Computed values

r2SCAN on HSE06 geometries gives Te$_{\mathrm{O}}$ in α-quartz silicon dioxide (P3$_2$21) (charge +1, spin 1/2, about C1 symmetry, nucleus: O with 2 Si at 1.60 to 1.62 Å, 3.07 Å from the atom with the most spin) (remark: in a test radical the isotropic part was over 25% off the all-electron value) a ¹⁷O isotropic hyperfine coupling constant of -7.11 MHz and an electron–nuclear dipolar coupling constant T for ¹⁷O (A∥ = A$_{iso}$ + 2T) of -4.07 MHz.

RPBE//r2SCAN+rVV10 gives the reaction O-H* + Fe(iPr-amd)2 → O-Fe(iPr-amd)* + HiPr-amd (first ligand exchange; iPr-amd = N,N'-diisopropylacetamidinato) on hydroxylated m-HfO$_2$($\bar{1}$11) with 2.3 terminal and 2.3 bridging OH groups per nm² (1.31 nm² cell) (remark: r2SCAN+rVV10 missed its lab check on barriers) an overall energy barrier including desorption (largest rise from any state to a later one) of 2.36 eV.